DFT results

| formula | symmetry | theory | formation energy [eV/atom] |
|---|---|---|---|
| Cm5Tc2O12 | C2/m | r2SCAN | -2.96 |
| rhombohedral Zr4CN3 | R-3m, no. 166 | r2SCAN | -1.73 |
| orthorhombic GdCo2CmO6 | Pmc21, no. 26 | r2SCAN+U | -2.47 |
| tetragonal ScNi2Al2 | P4/nmm, no. 129 | r2SCAN | -0.52 |
| Sr2Au3Zn4Sn | P-4m2 | r2SCAN | -0.52 |
| tetragonal CoNi5Pt2 | I4/mmm, no. 139 | r2SCAN | -0.04 |
| orthorhombic VW | Cmmm, no. 65 | r2SCAN | -0.07 |
| tetragonal CeAl4C4 | I4/m, no. 87 | r2SCAN | -0.30 |